Bi2Sb2S3Te3, V_Bi^0 in a sheet, vs. pure elements, 20 atoms/cell / r²SCAN (remark: doubtful) / formation energy 2.19 eV
HfNb3V2N6 in P3m1, trigonal, Vac_V^0 (site 1 of 2), vs. pure elements, 48 atoms/cell / r²SCAN / formation energy 3.19 eV
LaSi2TaO8 in I-4, tetragonal, Ta_Si^0 (site 2 of 2), vs. pure elements, 24 atoms/cell / r²SCAN+rVV10 / formation energy 1.70 eV
Sn2Ge3C in Cm, monoclinic, C_i^0, vs. pure elements, 30 atoms/cell / AM05 (remark: doubtful: it includes the strain energy of another functional's geometry) / formation energy 1.44 eV
PdAu3Al in C2/m, neutral Pd-on-Au antisite (next to 4 Al, 8 Au and 1 Pd), 30-atom cell, from the pure elements / HSE06 (remark: doubtful: it includes the strain energy of another functional's geometry) / formation energy -0.96 eV
Sr3TaTi2O9 in P-3m1, trigonal, V_Sr^0 (site 2 of 2), vs. pure elements, 30 atoms/cell / r²SCAN+D3(BJ)-ATM / formation energy 4.04 eV
Sc2Se in P-3m1, trigonal, H_i^0, vs. pure elements, 27 atoms/cell / HSE06 (remark: doubtful: it includes the strain energy of another functional's geometry) / formation energy -1.31 eV
half-Heusler YPdBi, Y_Bi^0, vs. pure elements, 24 atoms/cell / MACE-MPA-0 (machine-learned potential) / formation energy 2.33 eV